{"compound": "FeCoPBr", "space_group": "Pmm2", "system": "2D sheet, 2L", "method": "rev-vdW-DF2", "cleavage energy [J/m²]": 0.52}
{"compound": "RuO2", "space_group": "P42/mnm", "system": "phosphorus substitutional on ruthenium (P_Ru), substitution level 1/8", "method": "BLYP", "density of states within about 0.4 eV of the Fermi level [states/eV per atom]": 0.652}